- zinc hexafluorozirconate in Fm-3m: r2SCAN meta-GGA volume per atom 16.3 Å3/atom
- TlLuSe2 in R-3m: r2SCAN+rVV10 calculated electronic band gap 1.23 eV